With LC-ωPBE, we obtain for MgZn<sub>2</sub>SeTe<sub>2</sub> in P3m1, no. 156 a calculated smallest direct gap of 6.131 eV. Calculations on Sc<sub>2</sub>GeO<sub>4</sub> in Fd-3m, no. 227 (at 8 GPa) with optB88-vdW yield a calculated smallest direct gap of 2.491 eV.